Relaxed structures from a DFT study of a Ga vacancy near the interface of Al2SiO5 on GaN(0001)

They can include metastable forms and reference structures, such as a clean host or a free molecule. Learned potentials proposed many of the starting structures, and made any amorphous part.

A periodic cell (Al30Ga74H4N75O76Si15, charge -1, net moment 2 μB), relaxed in r2SCAN:
274
Lattice="11.4785 0 0 -0.4415 11.47 0 0.5053 -0.5656 23.5528" pbc="T T T"
N 3.598 0.936 0.033
N 7.246 8.62 0.043
N 1.008 10.149 0.04
N 0.476 1.673 0.05
N 2.702 3.975 0.091
N 8.086 5.567 0.076
N 10.292 7.859 0.068
N 9.393 10.886 0.077
Ga 8.469 0.74 0.502
Ga 5.396 1.506 0.508
Ga 3.653 7.547 0.549
Ga 7.582 3.747 0.552
Ga 4.516 4.529 0.594
Ga 1.428 5.306 0.645
Ga 9.885 6.019 0.623
Ga 6.707 6.84 0.63
Ga 5.858 9.847 0.569
Ga 2.832 10.567 0.597
Ga 2.252 2.202 0.695
Ga 10.694 3.01 0.652
Ga 0.596 8.346 0.662
Ga 8.945 9.096 0.726
Ga -0.318 11.393 0.72
N 8.49 0.709 2.482
N 5.416 1.466 2.482
N 7.618 3.76 2.515
N 3.638 7.581 2.538
N 5.866 9.902 2.532
N 2.313 2.21 2.616
N 10.71 2.996 2.593
N 4.529 4.519 2.558
N 1.448 5.315 2.587
N 9.845 6.057 2.573
N 6.742 6.829 2.583
N 0.584 8.353 2.59
N 8.966 9.119 2.639
N 2.779 10.639 2.557
N -0.323 11.397 2.634
Ga 6.734 0.21 3.181
Ga 3.667 0.946 3.211
Ga 8.93 2.49 3.186
Ga 5.854 3.25 3.175
Ga 2.772 4.017 3.211
Ga 11.164 4.786 3.223
Ga 8.065 5.545 3.193
Ga 4.967 6.308 3.187
Ga 1.907 7.082 3.244
Ga 10.296 7.836 3.237
Ga 7.175 8.613 3.214
Ga 4.099 9.361 3.188
Ga 1.027 10.136 3.245
Ga 9.372 10.918 3.228
Ga 0.551 1.72 3.26
N 6.744 0.217 5.138
N 8.954 2.493 5.136
N 5.863 3.262 5.125
N 8.075 5.551 5.144
N 4.976 6.318 5.139
N 4.098 9.378 5.146
N 3.667 0.961 5.165
N 0.572 1.722 5.197
N 2.775 4.018 5.16
N 11.177 4.786 5.159
N 1.901 7.09 5.182
N 10.302 7.854 5.174
N 7.183 8.62 5.161
N 1.021 10.149 5.189
N 9.396 10.917 5.168
Ga 0.127 -0.06 5.84
Ga 8.513 0.716 5.798
Ga 5.423 1.499 5.809
Ga 2.345 2.241 5.832
Ga 10.724 3.007 5.799
Ga 7.624 3.765 5.791
Ga 4.542 4.537 5.797
Ga 1.465 5.299 5.816
Ga 9.848 6.06 5.787
Ga 6.738 6.824 5.786
Ga 3.674 7.595 5.814
Ga 0.589 8.367 5.838
Ga 8.958 9.124 5.794
Ga 5.855 9.899 5.796
Ga 2.788 10.651 5.836
N 8.534 0.709 7.737
N 10.748 3.012 7.739
N 7.635 3.76 7.729
N 4.545 4.553 7.736
N 1.476 5.316 7.748
N 9.872 6.069 7.711
N 6.74 6.828 7.734
N 8.971 9.118 7.736
N 5.854 9.91 7.742
N 11.606 -0.061 7.798
N 5.42 1.527 7.759
N 2.351 2.242 7.784
N 3.686 7.598 7.753
N 0.608 8.391 7.784
N 2.787 10.656 7.797
Ga 7.187 8.602 8.348
Ga 6.749 0.242 8.351
Ga 3.678 0.969 8.435
Ga 0.578 1.734 8.411
Ga 8.986 2.5 8.362
Ga 5.858 3.327 8.442
Ga 11.194 4.8 8.383
Ga 8.091 5.568 8.371
Ga 4.994 6.311 8.432
Ga 1.931 7.09 8.414
Ga 10.312 7.843 8.363
Ga 4.104 9.359 8.44
Ga 9.387 10.889 8.423
Ga 2.801 4.053 8.458
Ga 1.027 10.169 8.479
N 8.194 5.497 10.225
N 7.237 8.849 10.239
N 6.739 0.306 10.268
N 9.064 2.447 10.308
N 11.227 4.794 10.328
N 4.785 6.281 10.344
N 1.92 7.105 10.349
N 10.348 7.831 10.293
N 3.689 0.966 10.407
N 0.579 1.711 10.371
N 5.929 3.371 10.399
N 2.77 4.054 10.362
N 4.093 9.347 10.395
N 9.367 10.87 10.396
N 1.018 10.198 10.488
Ga 7.773 3.781 10.818
Ga 8.492 0.718 10.944
Ga 2.364 2.303 10.906
Ga 9.846 6.059 10.86
Ga 5.838 9.972 10.917
Ga 11.537 -0.033 11.04
Ga 5.439 1.578 10.953
Ga 10.781 3.033 10.959
Ga 1.517 5.316 10.966
Ga 0.601 8.354 10.954
Ga 8.979 9.02 11.01
Ga 2.84 10.648 11.122
Ga 3.637 7.593 11.169
Ga 5.254 4.875 11.54
H 9.143 8.703 12.488
O 6.473 5.924 12.644
O 5.936 10.502 12.612
O 7.714 3.687 12.675
O 9.764 5.652 12.707
O 8.385 1.025 12.822
O 5.468 1.833 12.833
O 2.257 2.117 12.776
O 0.905 8.201 12.776
O 11.122 0.353 12.906
O 11.119 3.159 12.89
O 1.189 5.478 12.877
O 3.236 10.372 12.902
O 4.214 4.193 13.026
O 3.57 7.108 12.956
Al 7.153 2.188 13.412
Al 8.099 5.361 13.406
Al 0.63 1.782 13.512
Al 11.137 4.845 13.461
Al 3.879 2.241 13.632
Al 2.143 6.649 13.833
Al 9.525 0.108 13.85
O 8.085 10.051 13.967
Al 6.161 6.948 14.09
Si 6.392 10.056 14.054
Si 0.493 8.811 14.21
O 7.971 7.04 14.288
O 5.843 8.597 14.421
Si 2.825 10.768 14.39
O 10.432 8.843 14.538
O 1.275 10.2 14.487
O 3.459 0.863 14.643
Si 4.237 4.75 14.574
Al 8.736 8.557 14.752
O 8.588 4.548 14.909
O 5.426 5.673 15.046
O 7.117 2.329 15.093
O 1.113 7.531 15.106
O 0.762 1.716 15.196
O 4.052 3.217 15.209
O 2.858 5.467 15.155
O 6.015 11.103 15.197
O 11.118 5.234 15.251
O 9.723 0.658 15.444
O 3.502 10.248 15.864
Si 9.674 4.752 15.996
Al 11.511 6.742 16.441
O 8.45 9.047 16.366
Al 1.024 0.8 16.572
Si 6.645 2.399 16.578
Al 5.122 11.056 16.659
Al 3.592 2.377 16.795
O 10.031 3.343 16.794
O 5.279 1.482 16.858
O 9.634 6.109 16.94
O 0.71 10.561 16.909
Al 9.451 1.31 16.962
O 1.724 3.485 16.99
Al 2.708 5.02 17.009
O 6.554 3.852 17.218
O 2.647 0.953 17.317
O 1.396 6.17 17.448
O 11.101 8.136 17.429
Al 2.611 10.613 17.413
O 7.759 1.583 17.536
Al 11.633 3.224 17.648
O 3.837 6.597 17.731
O 3.954 3.865 17.799
O 6.664 6.764 17.761
Si 8.093 9.636 17.779
O 6.488 10.103 17.763
O 11.241 1.371 17.86
Si 0.34 9.406 18.001
O 9.353 -0.355 18.149
Al 8.389 6.725 18.222
O 1.975 9.038 18.219
O 4.169 10.78 18.236
Si 5.275 6.884 18.546
Al 2.355 7.308 18.468
Al 5.528 4.07 18.603
O 8.418 8.43 18.822
O 11.26 4.109 19.091
Al 10.69 0.123 19.232
Al 5.42 10.051 19.227
O 11.2 10.179 19.242
O 8.787 5.309 19.28
O 4.94 8.293 19.31
Al 7.517 1.727 19.387
O 9.132 2.544 19.466
O 6.181 2.812 19.649
O 5.348 5.566 19.572
Si 9.736 4.093 19.654
O 7.1 0.073 19.955
O 2.055 6.963 20.084
O 10.663 0.892 20.885
O 5.358 10.029 21.087
O 1.743 -0.368 21.294
O 1.404 2.574 21.308
O 10.13 3.811 21.278
O 2.326 4.729 21.323
O 9.393 7.315 21.3
O 6.365 7.491 21.345
O 8.05 9.864 21.343
O 7.648 1.958 21.355
O 4.604 2.603 21.43
O 2.939 9.056 21.36
Al 9.426 2.143 21.524
Si 6.235 2.93 21.528
O 6.702 4.471 21.503
Al 5.678 5.871 21.513
O 0.255 6.013 21.473
Si 2.437 6.354 21.517
O 4.062 6.682 21.514
Al 4.616 8.438 21.523
O 0.247 8.644 21.458
Si 6.763 10.812 21.477
Al 0.456 4.236 21.602
Al 0.818 0.99 21.744
Al 7.936 8.147 21.694
Al 3.044 3.204 21.801
Si 1.529 9.598 21.817
Si 10.876 7.318 21.863
H 4.057 0.374 22.565
H 8.556 5.017 22.608
H 9.901 10.242 22.61
N 7.187 -0.332 23.254
N 9.475 1.945 23.423
N 6.32 2.702 23.427
N 2.322 6.531 23.377
N 11.7 4.179 23.528
N 5.486 5.725 23.533
N 4.641 8.747 23.494

A periodic cell (Al30Ga74H4N75O76Si15, charge +3), relaxed in r2SCAN:
274
Lattice="11.4785 0 0 -0.4415 11.47 0 0.5053 -0.5656 23.5528" pbc="T T T"
N 3.601 0.917 0.035
N 0.465 1.66 0.036
N 4.99 6.271 0.004
N 1.01 10.134 0.036
N 2.698 3.961 0.094
N 8.08 5.553 0.104
N 10.289 7.845 0.059
N 7.255 8.604 0.076
N 9.396 10.869 0.087
Ga 8.47 0.716 0.499
Ga 5.399 1.474 0.503
Ga 3.658 7.536 0.529
Ga 10.689 2.999 0.63
Ga 7.578 3.73 0.55
Ga 4.508 4.509 0.591
Ga 1.42 5.291 0.623
Ga 9.891 6.009 0.604
Ga 6.711 6.829 0.641
Ga 0.592 8.335 0.64
Ga 5.865 9.84 0.558
Ga 2.832 10.547 0.571
Ga 2.245 2.18 0.666
Ga 8.962 9.081 0.728
Ga -0.312 11.379 0.704
N 8.501 0.692 2.496
N 5.425 1.443 2.498
N 7.625 3.745 2.534
N 5.877 9.884 2.538
N 2.785 10.616 2.549
N 2.316 2.189 2.601
N 10.716 2.984 2.592
N 4.534 4.501 2.59
N 1.448 5.298 2.583
N 9.856 6.046 2.577
N 6.751 6.816 2.616
N 3.648 7.566 2.554
N 0.587 8.334 2.585
N -0.313 11.38 2.635
N 8.982 9.103 2.654
Ga 5.867 3.224 3.147
Ga 6.749 0.185 3.161
Ga 3.663 0.922 3.169
Ga 0.555 1.704 3.231
Ga 8.946 2.472 3.161
Ga 2.757 3.991 3.166
Ga 11.168 4.771 3.205
Ga 8.087 5.531 3.163
Ga 4.975 6.298 3.163
Ga 1.905 7.064 3.209
Ga 10.309 7.818 3.23
Ga 7.192 8.611 3.192
Ga 4.112 9.354 3.16
Ga 1.036 10.114 3.219
Ga 9.387 10.904 3.214
N 6.767 0.182 5.143
N 3.667 0.933 5.142
N 8.974 2.487 5.143
N 2.76 3.987 5.144
N 8.108 5.542 5.149
N 0.584 1.708 5.189
N 5.89 3.232 5.158
N 11.188 4.774 5.17
N 4.999 6.311 5.197
N 1.904 7.067 5.171
N 10.317 7.833 5.199
N 7.212 8.62 5.168
N 4.122 9.378 5.151
N 1.038 10.119 5.185
N 9.41 10.908 5.174
Ga 5.421 1.428 5.726
Ga 7.672 3.768 5.733
Ga 4.517 4.494 5.667
Ga 6.806 6.833 5.709
Ga 3.648 7.615 5.732
Ga 0.151 -0.078 5.795
Ga 8.53 0.711 5.768
Ga 2.355 2.202 5.802
Ga 10.748 2.992 5.778
Ga 1.471 5.284 5.793
Ga 9.875 6.045 5.791
Ga 0.606 8.346 5.827
Ga 8.987 9.119 5.782
Ga 5.88 9.874 5.794
Ga 2.794 10.635 5.814
N 8.539 0.741 7.729
N 5.419 1.462 7.721
N 10.769 3.003 7.745
N 4.534 4.512 7.7
N 6.796 6.847 7.749
N 3.686 7.593 7.742
N 0.161 -0.08 7.76
N 2.388 2.189 7.775
N 7.662 3.8 7.775
N 1.503 5.298 7.751
N 9.874 6.041 7.762
N 0.65 8.343 7.804
N 9.006 9.117 7.753
N 5.89 9.881 7.785
N 2.809 10.626 7.799
Ga 5.015 6.308 7.918
Ga 5.88 3.245 8.036
Ga 6.773 0.232 8.326
Ga 9.014 2.512 8.344
Ga 9.42 10.925 8.35
Ga 0.601 1.704 8.373
Ga 2.771 3.988 8.422
Ga 11.231 4.779 8.383
Ga 8.111 5.6 8.386
Ga 1.963 7.048 8.443
Ga 10.346 7.831 8.352
Ga 7.253 8.631 8.383
Ga 4.118 9.35 8.431
Ga 1.037 10.142 8.445
Ga 3.7 0.92 8.464
N 6.78 0.272 10.24
N 0.588 1.69 10.326
N 9.024 2.578 10.329
N 2.751 3.94 10.314
N 11.274 4.79 10.347
N 10.391 7.816 10.294
N 9.382 10.998 10.298
N 5.72 3.668 10.355
N 8.122 5.694 10.385
N 2.069 7.039 10.421
N 7.348 8.694 10.368
N 4.131 9.31 10.394
N 3.721 0.849 10.462
N 0.988 10.146 10.459
Ga 5.937 9.877 10.811
Ga 8.496 0.794 10.895
Ga 2.38 2.205 10.928
N 4.968 4.327 10.869
Ga 9.995 6.072 10.931
Ga 9.143 9.197 10.945
Ga 11.547 -0.028 11.014
Ga 10.855 3.018 10.971
Ga 7.93 3.935 10.978
Ga 1.613 5.245 11.039
Ga 0.649 8.307 10.964
Ga 2.753 10.547 11.13
Ga 7.155 7.084 11.325
Ga 3.653 7.677 11.336
Ga 5.386 0.834 11.411
O 5.396 6.955 11.794
H 9.543 9.126 12.409
O 5.669 10.69 12.471
O 2.147 1.875 12.734
O 7.455 3.964 12.745
O 9.809 5.484 12.739
O 11.004 0.334 12.841
O 8.266 1.2 12.751
O 0.817 8.149 12.766
O 5.406 1.936 12.863
O 11.116 3.087 12.892
O 1.216 5.44 12.925
O 3.121 10.27 12.917
O 3.691 3.999 13.136
O 3.426 7.296 13.226
O 7.793 7.118 13.256
Al 0.562 1.662 13.545
Al 7.053 2.333 13.458
Al 11.211 4.736 13.528
Al 8.204 5.401 13.565
Al 5.188 7.134 13.605
Al 9.398 0.179 13.733
Al 3.699 2.253 13.681
O 7.914 10.124 13.659
Si 6.238 10.162 13.905
Al 2.057 6.552 14.036
O 5.82 8.639 14.161
Si 0.353 8.746 14.19
Al 8.531 8.578 14.39
O 10.262 8.691 14.41
Si 2.699 10.707 14.417
Si 4.131 4.624 14.541
O 5.394 5.624 14.453
O 1.142 10.128 14.5
O 3.4 0.802 14.618
O 6.361 -0.32 15.085
O 7.219 2.43 15.118
O 0.981 7.492 15.123
O 0.727 1.678 15.215
O 8.438 4.887 15.154
O 9.595 0.675 15.318
O 4.157 3.16 15.323
O 11.079 5.187 15.255
O 2.886 5.447 15.293
O 3.451 10.205 15.85
O 8.202 8.947 16.046
Si 9.688 4.798 16.101
Si 6.734 2.414 16.613
Al 11.463 6.8 16.553
Al 5.138 11.013 16.633
Al 1.13 0.983 16.69
O 9.968 3.376 16.833
Al 9.472 1.172 16.912
O 5.409 1.431 16.866
Al 3.821 2.339 16.904
O 0.778 10.71 16.981
O 1.564 3.505 17.101
Al 2.628 4.963 17.14
O 9.735 6.134 17.061
O 6.514 3.851 17.246
O 11.063 8.309 17.304
O 2.77 1.019 17.368
Al 2.632 10.633 17.443
O 7.84 1.595 17.548
O 1.366 6.217 17.504
Si 8.069 9.563 17.52
O 6.483 10.087 17.625
O 6.641 6.721 17.748
Al 11.501 3.25 17.787
O 3.824 6.58 17.782
O 11.175 1.385 17.883
O 3.923 3.836 17.89
O 8.963 11.009 17.924
Si 0.348 9.491 17.989
O 1.962 9.057 18.221
O 4.21 10.759 18.211
Al 8.353 6.697 18.252
Al 2.363 7.341 18.511
Si 5.274 6.871 18.568
O 8.45 8.433 18.602
Al 5.526 4.066 18.667
Al 10.608 0.063 19.218
O 11.174 4.14 19.228
Al 5.492 10.051 19.195
O 8.686 5.302 19.323
O 4.989 8.3 19.31
O 11.18 10.178 19.263
Al 7.498 1.692 19.395
O 9.064 2.56 19.566
O 5.361 5.565 19.607
O 6.153 2.759 19.657
Si 9.637 4.114 19.769
O 7.184 -0.009 19.864
O 2.06 6.974 20.121
O 10.608 0.86 20.868
O 5.381 10.052 21.074
O 1.736 -0.374 21.291
O 1.363 2.569 21.296
O 2.324 4.719 21.321
O 9.387 7.335 21.274
O 7.573 1.82 21.385
O 4.575 2.551 21.449
O 10.038 3.814 21.374
O 6.384 7.48 21.359
O 2.961 9.072 21.363
O 8.07 9.856 21.352
Al 9.374 2.108 21.53
O 6.685 4.41 21.515
Al 5.7 5.852 21.528
O 0.213 5.99 21.458
Si 2.468 6.337 21.529
O 4.085 6.68 21.533
Al 4.635 8.45 21.513
O 0.258 8.631 21.455
Si 6.791 10.822 21.464
Si 6.199 2.872 21.555
Al 0.417 4.227 21.57
Al 0.784 0.972 21.716
Al 7.941 8.146 21.735
Al 3.016 3.182 21.793
Si 10.871 7.312 21.844
Si 1.535 9.592 21.804
H 4.068 0.358 22.565
H 8.554 4.997 22.637
H 9.901 10.222 22.62
N 7.195 -0.36 23.267
N 9.457 1.922 23.435
N 2.327 6.515 23.382
N 6.31 2.677 23.454
N 11.695 4.167 23.522
N 4.652 8.735 23.497

A periodic cell (Al30Ga74H4N75O76Si15, charge +2, net moment 1 μB), relaxed in r2SCAN:
274
Lattice="11.4785 0 0 -0.4415 11.47 0 0.5053 -0.5656 23.5528" pbc="T T T"
N 3.595 0.92 0.046
N 0.46 1.665 0.023
N 10.288 7.848 0.042
N 1.016 10.139 0.03
N 2.696 3.967 0.086
N 8.076 5.56 0.094
N 7.255 8.64 0.076
N 9.396 10.878 0.097
Ga 8.448 0.706 0.531
Ga 5.391 1.462 0.549
Ga 7.569 3.734 0.543
Ga 3.678 7.545 0.526
Ga 10.675 3 0.618
Ga 4.51 4.513 0.584
Ga 1.416 5.295 0.618
Ga 9.888 6.016 0.598
Ga 6.725 6.857 0.634
Ga 0.59 8.339 0.625
Ga 5.864 9.871 0.578
Ga 2.836 10.548 0.579
Ga 2.24 2.184 0.666
Ga 8.968 9.087 0.73
Ga -0.31 11.384 0.702
N 8.498 0.692 2.516
N 5.417 1.448 2.522
N 7.62 3.747 2.518
N 3.65 7.565 2.54
N 2.31 2.191 2.597
N 10.709 2.985 2.579
N 4.534 4.504 2.568
N 1.446 5.301 2.573
N 9.853 6.047 2.569
N 6.753 6.822 2.602
N 0.588 8.333 2.573
N 5.873 9.884 2.558
N 2.786 10.615 2.554
N -0.313 11.382 2.631
N 8.983 9.103 2.655
Ga 6.743 0.186 3.183
Ga 3.656 0.924 3.185
Ga 0.55 1.708 3.231
Ga 8.94 2.477 3.168
Ga 5.864 3.23 3.157
Ga 2.758 3.994 3.165
Ga 11.165 4.771 3.202
Ga 8.083 5.533 3.164
Ga 4.978 6.298 3.163
Ga 1.907 7.065 3.207
Ga 10.31 7.816 3.231
Ga 7.191 8.61 3.202
Ga 4.11 9.35 3.172
Ga 1.034 10.112 3.22
Ga 9.388 10.904 3.222
N 3.665 0.933 5.148
N 8.969 2.49 5.14
N 5.888 3.233 5.136
N 2.759 3.986 5.132
N 8.102 5.541 5.143
N 6.763 0.183 5.155
N 0.579 1.708 5.184
N 11.186 4.774 5.163
N 4.997 6.305 5.171
N 1.909 7.066 5.167
N 10.318 7.83 5.196
N 7.21 8.612 5.175
N 4.119 9.368 5.158
N 1.036 10.117 5.183
N 9.409 10.905 5.178
Ga 5.421 1.446 5.744
Ga 4.521 4.488 5.682
Ga 6.792 6.822 5.725
Ga 3.658 7.598 5.746
Ga 0.15 -0.078 5.8
Ga 8.528 0.714 5.772
Ga 2.352 2.205 5.806
Ga 10.743 2.993 5.782
Ga 7.658 3.766 5.755
Ga 1.472 5.281 5.794
Ga 9.869 6.04 5.793
Ga 0.608 8.341 5.83
Ga 8.986 9.113 5.787
Ga 5.878 9.872 5.8
Ga 2.794 10.633 5.819
N 8.541 0.739 7.729
N 5.42 1.466 7.715
N 10.771 3.003 7.743
N 4.523 4.494 7.661
N 1.499 5.298 7.747
N 11.639 -0.082 7.762
N 2.382 2.186 7.771
N 7.663 3.795 7.753
N 9.873 6.039 7.76
N 6.782 6.831 7.761
N 3.694 7.577 7.751
N 0.651 8.34 7.803
N 9.004 9.11 7.754
N 5.889 9.875 7.785
N 2.809 10.62 7.799
Ga 5.004 6.268 7.988
Ga 5.87 3.248 8.178
Ga 6.767 0.233 8.316
Ga 9.011 2.52 8.346
Ga 0.6 1.706 8.382
Ga 2.776 3.987 8.438
Ga 11.233 4.777 8.391
Ga 8.112 5.586 8.395
Ga 1.964 7.041 8.447
Ga 10.347 7.825 8.357
Ga 7.248 8.62 8.385
Ga 4.117 9.341 8.433
Ga 1.037 10.139 8.447
Ga 9.417 10.921 8.35
Ga 3.703 0.923 8.455
N 6.782 0.269 10.231
N 5.914 3.687 10.179
N 0.577 1.688 10.332
N 9.024 2.587 10.327
N 2.728 3.932 10.314
N 10.393 7.811 10.297
N 9.379 10.99 10.299
N 11.269 4.793 10.352
N 8.135 5.683 10.395
N 2.07 7.037 10.427
N 7.343 8.69 10.364
N 4.127 9.308 10.394
N 3.716 0.853 10.453
N 5.19 4.558 10.538
N 0.991 10.144 10.457
Ga 5.933 9.878 10.815
Ga 8.499 0.806 10.875
Ga 2.374 2.217 10.924
Ga 7.799 3.893 10.934
Ga 9.98 6.059 10.933
Ga 9.139 9.187 10.938
Ga 11.547 -0.029 11.005
Ga 10.835 3.022 10.969
Ga 1.618 5.233 11.036
Ga 0.65 8.303 10.963
Ga 2.76 10.553 11.122
Ga 7.149 7.067 11.308
Ga 3.656 7.67 11.342
Ga 5.391 0.879 11.371
O 5.405 7.021 11.828
H 9.534 9.113 12.405
O 5.67 10.691 12.468
O 8.265 1.197 12.739
O 2.154 1.882 12.738
O 11.015 0.333 12.836
O 7.48 3.973 12.753
O 9.836 5.52 12.761
O 0.832 8.165 12.767
O 5.41 1.942 12.853
O 11.117 3.094 12.904
O 1.229 5.44 12.936
O 3.115 10.288 12.916
O 3.707 4.017 13.152
O 3.43 7.303 13.246
O 7.795 7.121 13.257
Al 7.06 2.349 13.433
Al 0.565 1.668 13.543
Al 11.22 4.745 13.534
Al 8.224 5.403 13.552
Al 5.195 7.155 13.627
Al 9.401 0.171 13.699
Al 3.712 2.267 13.667
O 7.918 10.119 13.654
Si 6.243 10.17 13.898
Al 2.07 6.544 14.045
O 5.817 8.658 14.199
Si 0.368 8.75 14.191
Al 8.544 8.562 14.358
O 10.277 8.697 14.408
Si 2.703 10.724 14.413
O 5.39 5.65 14.491
O 1.152 10.133 14.52
O 3.412 0.819 14.627
Si 4.143 4.632 14.556
O 6.373 -0.297 15.073
O 7.216 2.459 15.097
O 0.996 7.492 15.126
O 0.731 1.673 15.219
O 8.442 4.922 15.16
O 9.603 0.662 15.285
O 4.184 3.164 15.336
O 11.084 5.205 15.273
O 2.884 5.434 15.322
O 3.46 10.212 15.847
O 8.223 8.897 16.026
Si 9.687 4.814 16.11
Al 11.473 6.791 16.548
Si 6.752 2.414 16.59
Al 5.144 10.982 16.61
Al 1.149 1.004 16.701
O 9.956 3.39 16.836
Al 9.489 1.108 16.884
O 5.442 1.419 16.875
Al 3.861 2.322 16.897
O 0.792 10.724 17.005
O 1.534 3.49 17.14
O 9.741 6.128 17.097
Al 2.612 4.935 17.152
O 6.535 3.822 17.289
O 11.076 8.308 17.289
O 2.791 1.024 17.373
Al 2.643 10.631 17.445
O 7.877 1.592 17.504
O 1.367 6.206 17.525
Si 8.06 9.524 17.487
O 6.471 10.029 17.567
Al 11.461 3.237 17.802
O 3.83 6.588 17.84
O 6.644 6.715 17.775
O 11.149 1.367 17.882
O 3.928 3.819 17.902
O 8.964 10.972 17.891
Si 0.356 9.484 17.987
O 1.967 9.047 18.228
O 4.223 10.745 18.201
Al 8.358 6.689 18.277
Al 2.353 7.328 18.544
Si 5.286 6.877 18.606
O 8.45 8.428 18.599
Al 5.53 4.044 18.695
Al 10.586 0.019 19.214
Al 5.523 10.068 19.19
Al 7.46 1.631 19.302
O 11.119 4.075 19.267
O 11.171 10.148 19.264
O 8.666 5.296 19.367
O 5.024 8.314 19.355
O 5.39 5.551 19.632
O 7.176 -0.056 19.716
O 8.957 2.54 19.657
O 6.151 2.708 19.69
Si 9.587 4.09 19.822
O 2.043 6.968 20.161
O 10.604 0.84 20.849
O 5.391 10.152 21.095
O 1.735 -0.378 21.28
O 1.339 2.578 21.287
O 2.306 4.739 21.331
O 9.367 7.484 21.259
O 7.485 1.52 21.424
O 4.523 2.519 21.433
O 9.991 3.755 21.412
O 11.516 5.948 21.384
O 6.418 7.507 21.362
O 2.985 9.084 21.357
O 8.054 10.014 21.373
Si 7.221 -0.447 21.463
Al 9.343 2.037 21.527
O 6.686 4.333 21.51
Al 5.76 5.851 21.535
Si 2.546 6.346 21.541
O 4.14 6.697 21.519
Al 4.679 8.5 21.508
O 0.296 8.608 21.451
Si 6.143 2.807 21.561
Al 0.374 4.232 21.564
Al 0.78 0.97 21.704
Al 7.929 8.284 21.738
Al 2.981 3.188 21.795
Si 10.845 7.324 21.819
Si 1.553 9.591 21.799
H 4.077 0.36 22.576
H 8.563 4.998 22.627
H 9.885 10.245 22.63
N 7.176 -0.36 23.34
N 9.433 1.906 23.427
N 6.296 2.655 23.436
N 2.337 6.521 23.364
N 11.691 4.172 23.515
N 5.516 5.707 23.538
N 4.66 8.742 23.496
